Calculated properties

| Compound | Case | Theory | Remark | net growth per cycle of scandium at a deposition temperature of 100 °C [atoms/nm²] | net growth per cycle of scandium at a deposition temperature of 200 °C [atoms/nm²] | net growth per cycle of scandium at a deposition temperature of 300 °C [atoms/nm²] | net growth per cycle of scandium at a deposition temperature of 400 °C [atoms/nm²] |
|---|---|---|---|---|---|---|---|
| thermal ALD of ScSi on Sc/Si-terminated ScSi(010) (axes c < a < b) from Sc(N(CH3)2)3, then SiH4 | doses: 10 Pa for 2 s then 100 Pa for 10 s, with 5 s purges | a mean-field microkinetic model on r2SCAN+rVV10//rev-vdW-DF2 (worse than guessing on published processes) | this model missed its lab check; the model has no silicide that is richer in Si; growth from the precursor alone may be false; the model has no sink for the precursor's carbon, so any that stays limits growth; saturation is unsure, as dense layers rebuild the surface; no growth of ScSi, with solid SiC favoured; that may be false, as this functional puts deposition too far uphill | 0.00 | 0.00 | 0.00 | 0.013 |